Calculations on AlGa3P4 (P-43m) (-2.4% biaxial strain in the (001) plane) with GFN1-xTB (tight binding) yield an atomic volume of 21.6 Å³ per atom.
Calculations on ordered Sc0.25In0.75N (Pm-3m, cubic) with r²SCAN yield an atomic volume of 12.4 Å³ per atom.